Computed values

| Compound | Method | Result |
|---|---|---|
| abstraction TaI5(g) + H(g) → TaI4(g) + HI(g) | ωB97X-D3(BJ) | bond length r(Ta–I) (reactant 1, reacting bond) 2.61 Å; Mayer bond order of the first reactant's reacting tantalum–iodine bond 1.26; Hirshfeld atomic charge on tantalum in reactant 1 0.34 e |
| ligand redistribution TaBr5(g) + AlI3(g) → TaBr4I(g) + AlBrI2(g) | ωB97X-D3(BJ) | length of the newly formed Ta–I bond in the first product 2.61 Å; Mayer bond index for the Ta-I bond formed in the first product 1.29; Hirshfeld partial charge on the Ta atom of the first product 0.45 e; Al–Br internuclear separation for the new bond in the second-listed product 2.23 Å; Mayer bond order of the new Al-Br bond in the second product 1.26; Hirshfeld charge at the Al center of the second product 0.38 e |
| gaseous TaI4 | PBE0-D3(BJ) | center-to-ligand Ta-I distance 2.612 Å; net atomic charge of the central Ta (IAO analysis) 0.71 e; q(Ta) from Bader analysis, central atom 1.71 e |